Relaxed structures from a DFT study of the reaction OH* + EtOH → OEt* + H2O (surface group's replacement) on hydroxylated rutile SnO2(110), with 4.7 terminal OH and 4.7 bridging OH per nm²

They can include metastable forms and reference structures, such as a clean host or a free molecule. Learned potentials proposed many of the starting structures, and made any amorphous part.

A slab (C2H28O108Sn48), relaxed in r2SCAN+rVV10 with the first 90 atoms held:
186
Lattice="11.7086 0 0 4.0184 10.9974 0 0 0 32.5" pbc="T T F"
H 0.828 0.143 6.003
H 3.453 1.976 6.006
H 6.062 3.806 6
H 8.692 5.643 6.003
H 11.317 7.475 6.007
H 13.927 9.304 6.001
O 2.922 1.295 6.444
O 5.537 3.125 6.444
O 8.164 4.962 6.444
O 10.786 6.794 6.445
O 13.402 8.622 6.445
O 4.319 10.459 6.444
H 6.565 1.755 6.693
H 9.187 3.588 6.692
H 11.807 5.422 6.694
H 2.718 7.256 6.695
H 5.341 9.089 6.694
H 7.963 10.921 6.693
O 7.095 1.01 7.107
O 9.716 2.843 7.107
O 12.337 4.676 7.109
O 3.249 6.51 7.108
O 5.871 8.343 7.108
O 8.492 10.176 7.108
O 9.669 0.12 8.24
O 12.29 1.953 8.241
O 3.202 3.786 8.242
O 5.824 5.618 8.24
O 8.445 7.452 8.241
O 11.066 9.284 8.242
Sn 2.659 1.777 8.392
Sn 5.279 3.61 8.392
Sn 7.901 5.443 8.391
Sn 10.522 7.275 8.392
Sn 13.143 9.109 8.392
Sn 4.056 10.942 8.392
Sn 8.5 1.793 8.464
Sn 11.122 3.626 8.466
Sn 2.034 5.459 8.466
Sn 4.655 7.292 8.465
Sn 7.277 9.125 8.466
Sn 9.898 10.958 8.466
O 4.719 1.633 8.638
O 7.339 3.466 8.635
O 9.961 5.299 8.638
O 12.582 7.132 8.638
O 3.494 8.965 8.635
O 6.116 10.798 8.637
O 7.262 0.776 9.745
O 9.883 2.609 9.745
O 12.504 4.442 9.746
O 3.417 6.274 9.746
O 6.038 8.107 9.745
O 8.659 9.94 9.746
O 11.658 0.071 10.449
O 5.192 3.738 10.449
O 7.813 5.57 10.449
O 2.571 1.904 10.45
O 10.434 7.403 10.45
O 13.056 9.236 10.45
Sn 1.314 0.911 11.747
O 5.114 1.058 11.712
Sn 3.936 2.744 11.747
O 7.735 2.891 11.712
Sn 6.556 4.577 11.747
O 10.356 4.724 11.713
Sn 9.178 6.41 11.747
O 12.977 6.557 11.713
Sn 11.799 8.243 11.747
O 3.89 8.39 11.713
Sn 14.42 10.076 11.748
O 6.511 10.223 11.714
Sn 7.173 0.904 11.802
Sn 9.794 2.737 11.802
Sn 12.415 4.57 11.802
Sn 3.328 6.403 11.802
Sn 5.949 8.236 11.802
Sn 8.57 10.069 11.802
O 9.226 0.759 11.857
O 11.847 2.592 11.857
O 2.76 4.425 11.858
O 5.381 6.258 11.858
O 8.002 8.091 11.858
O 10.623 9.924 11.857
O 2.657 1.782 13.054
O 5.278 3.615 13.054
O 7.899 5.448 13.054
O 10.52 7.28 13.054
O 13.141 9.114 13.054
O 4.054 10.947 13.054
O 7.123 0.977 13.847
O 9.742 2.809 13.847
O 12.367 4.642 13.847
O 3.278 6.475 13.849
O 5.899 8.308 13.848
O 8.519 10.14 13.847
O 9.642 0.165 15.042
O 12.261 1.996 15.043
O 3.176 3.833 15.044
O 5.797 5.663 15.042
O 8.417 7.496 15.045
O 11.041 9.33 15.043
Sn 11.694 0.019 15.103
Sn 2.607 1.854 15.098
Sn 5.229 3.686 15.1
Sn 7.849 5.518 15.1
Sn 10.47 7.352 15.098
Sn 13.093 9.184 15.101
Sn 5.845 0.013 15.152
O 4.667 1.699 15.189
Sn 8.466 1.846 15.155
O 7.288 3.531 15.19
Sn 11.086 3.678 15.15
O 9.908 5.365 15.191
Sn 13.709 5.514 15.158
O 12.53 7.198 15.186
Sn 4.621 7.343 15.154
O 3.443 9.03 15.193
Sn 7.24 9.178 15.157
O 6.063 10.863 15.187
O 12.452 4.511 16.446
O 8.612 10.014 16.448
O 7.212 0.849 16.452
O 9.831 2.684 16.451
O 3.367 6.357 16.458
O 5.984 8.177 16.454
O 11.6 0.143 17.162
O 2.518 1.983 17.151
O 5.142 3.817 17.157
O 7.758 5.643 17.157
O 10.383 7.48 17.152
O 13.011 9.31 17.158
O 12.916 6.616 18.235
O 6.457 10.288 18.223
O 5.066 1.124 18.261
O 7.684 2.954 18.267
O 10.306 4.784 18.264
O 3.849 8.454 18.312
Sn 1.284 0.959 18.431
Sn 3.902 2.795 18.433
Sn 6.522 4.628 18.441
Sn 9.148 6.458 18.429
Sn 11.765 8.293 18.433
Sn 14.387 10.123 18.45
Sn 7.123 0.977 18.509
Sn 9.745 2.808 18.508
Sn 12.366 4.641 18.498
Sn 3.271 6.477 18.519
Sn 5.907 8.309 18.512
Sn 8.517 10.144 18.502
O 7.986 8.129 18.649
O 9.2 0.8 18.668
O 11.821 2.633 18.66
O 2.732 4.465 18.65
O 5.351 6.303 18.685
O 10.594 9.968 18.665
O 2.69 1.74 19.788
O 5.306 3.577 19.796
O 7.935 5.408 19.795
O 10.55 7.241 19.791
O 13.167 9.068 19.796
O 4.089 10.912 19.803
H 3.229 0.988 20.189
H 5.835 2.83 20.209
H 8.467 4.659 20.203
H 11.081 6.497 20.203
H 13.689 8.303 20.202
H 4.616 10.184 20.241
O 8.209 10.612 20.446
O 6.868 1.463 20.459
O 9.483 3.293 20.457
O 12.119 5.13 20.45
O 2.893 6.91 20.455
O 5.776 8.874 20.452
H 2.287 6.242 20.812
H 7.545 9.983 20.776
H 6.362 0.776 20.915
H 8.947 2.614 20.893
H 11.607 4.446 20.904
H 5.056 7.175 21.414
H 6.813 7.416 21.497
C 5.841 7.924 21.53
C 5.67 8.67 22.833
H 4.698 9.168 22.863
H 6.449 9.425 22.962
H 5.724 7.979 23.676

A slab (C2H28O108Sn48), relaxed in r2SCAN+rVV10 with the first 90 atoms held:
186
Lattice="11.7086 0 0 4.0184 10.9974 0 0 0 32.5" pbc="T T F"
H 0.828 0.143 6.004
H 3.453 1.976 6.006
H 6.062 3.806 6
H 8.692 5.643 6.003
H 11.317 7.475 6.007
H 13.927 9.304 6.001
O 2.922 1.295 6.444
O 5.537 3.125 6.444
O 8.164 4.962 6.444
O 10.786 6.794 6.445
O 13.402 8.622 6.445
O 4.319 10.459 6.444
H 6.565 1.755 6.693
H 9.187 3.588 6.692
H 11.807 5.422 6.694
H 2.718 7.256 6.695
H 5.341 9.089 6.694
H 7.963 10.921 6.693
O 7.095 1.01 7.107
O 9.716 2.843 7.107
O 12.337 4.676 7.109
O 3.249 6.51 7.108
O 5.871 8.343 7.108
O 8.492 10.176 7.108
O 9.669 0.12 8.24
O 12.29 1.953 8.241
O 3.202 3.786 8.242
O 5.824 5.619 8.24
O 8.445 7.452 8.241
O 11.066 9.284 8.242
Sn 2.659 1.777 8.392
Sn 5.279 3.61 8.392
Sn 7.901 5.443 8.391
Sn 10.522 7.275 8.392
Sn 13.143 9.109 8.392
Sn 4.056 10.942 8.392
Sn 8.5 1.793 8.464
Sn 11.122 3.626 8.466
Sn 2.034 5.459 8.466
Sn 4.655 7.292 8.465
Sn 7.277 9.125 8.466
Sn 9.898 10.958 8.466
O 4.719 1.633 8.638
O 7.339 3.466 8.635
O 9.961 5.299 8.638
O 12.582 7.132 8.639
O 3.494 8.965 8.635
O 6.116 10.798 8.637
O 7.262 0.776 9.745
O 9.883 2.609 9.745
O 12.504 4.442 9.746
O 3.417 6.274 9.745
O 6.038 8.107 9.745
O 8.659 9.94 9.746
O 11.658 0.071 10.449
O 2.571 1.904 10.45
O 5.192 3.738 10.449
O 7.813 5.571 10.449
O 10.434 7.403 10.45
O 13.055 9.236 10.45
Sn 1.314 0.911 11.747
O 5.114 1.058 11.712
Sn 3.936 2.744 11.747
O 7.735 2.891 11.712
Sn 6.556 4.577 11.747
O 10.356 4.724 11.713
Sn 9.178 6.41 11.747
O 12.977 6.557 11.713
Sn 11.799 8.243 11.747
O 3.89 8.39 11.713
Sn 14.42 10.076 11.748
O 6.511 10.223 11.714
Sn 7.173 0.905 11.802
Sn 9.794 2.737 11.802
Sn 12.415 4.57 11.802
Sn 3.328 6.403 11.802
Sn 5.949 8.236 11.802
Sn 8.57 10.069 11.803
O 9.226 0.759 11.857
O 11.847 2.592 11.857
O 2.76 4.425 11.858
O 5.381 6.258 11.858
O 8.002 8.091 11.858
O 10.623 9.924 11.857
O 2.657 1.782 13.054
O 5.278 3.615 13.054
O 7.899 5.448 13.054
O 10.52 7.281 13.055
O 13.141 9.114 13.055
O 4.054 10.947 13.054
O 7.123 0.978 13.847
O 9.742 2.81 13.847
O 12.366 4.643 13.847
O 8.519 10.14 13.848
O 3.279 6.475 13.85
O 5.898 8.307 13.85
O 9.643 0.165 15.043
O 12.261 1.995 15.044
O 3.176 3.832 15.046
O 5.797 5.663 15.045
O 8.416 7.496 15.042
O 11.04 9.33 15.045
Sn 11.694 0.019 15.104
Sn 2.606 1.854 15.099
Sn 5.229 3.685 15.099
Sn 11.086 3.678 15.149
Sn 7.849 5.519 15.099
Sn 10.47 7.353 15.098
Sn 13.094 9.184 15.101
Sn 5.845 0.013 15.152
O 4.665 1.698 15.188
Sn 8.466 1.846 15.154
O 7.288 3.532 15.191
O 9.908 5.365 15.192
Sn 13.709 5.515 15.158
O 12.528 7.198 15.188
Sn 4.622 7.344 15.16
O 3.444 9.03 15.193
Sn 7.239 9.177 15.155
O 6.063 10.863 15.191
O 7.212 0.851 16.45
O 12.452 4.508 16.444
O 8.611 10.01 16.447
O 9.832 2.683 16.451
O 3.365 6.357 16.46
O 5.987 8.182 16.461
O 11.604 0.141 17.165
O 2.515 1.981 17.155
O 5.142 3.812 17.153
O 7.759 5.651 17.157
O 10.374 7.483 17.153
O 13.013 9.311 17.156
O 5.061 1.126 18.247
O 12.911 6.614 18.224
O 6.468 10.29 18.25
O 7.686 2.956 18.264
O 10.305 4.785 18.265
O 3.849 8.457 18.3
Sn 1.283 0.957 18.436
Sn 3.901 2.797 18.43
Sn 6.521 4.627 18.434
Sn 9.147 6.459 18.432
Sn 11.767 8.293 18.429
Sn 7.121 0.978 18.506
Sn 9.745 2.808 18.509
Sn 12.365 4.641 18.496
Sn 3.27 6.48 18.522
Sn 5.9 8.306 18.523
Sn 8.522 10.147 18.498
Sn 14.385 10.122 18.452
O 2.73 4.465 18.648
O 10.598 9.967 18.647
O 9.199 0.802 18.669
O 11.821 2.633 18.663
O 5.349 6.296 18.667
O 7.983 8.136 18.684
O 2.687 1.747 19.794
O 5.307 3.577 19.792
O 7.929 5.413 19.796
O 10.548 7.244 19.794
O 13.167 9.063 19.793
O 4.087 10.913 19.806
H 3.224 1.011 20.209
H 5.839 2.827 20.2
H 8.46 4.664 20.205
H 11.08 6.499 20.203
H 13.69 8.293 20.198
H 4.601 10.186 20.257
O 12.116 5.132 20.447
O 2.866 6.907 20.449
O 8.331 10.677 20.449
O 6.847 1.456 20.453
O 9.481 3.296 20.458
O 5.634 8.791 20.46
H 13.96 6.239 20.791
H 6.282 0.785 20.864
H 8.955 2.615 20.899
H 11.606 4.446 20.902
H 7.92 9.979 20.971
H 7.352 7.907 21.225
H 5.532 6.213 21.425
C 6.345 8.208 21.549
C 5.633 7.018 22.155
H 6.462 8.993 22.31
H 4.634 7.297 22.486
H 6.203 6.642 23.008
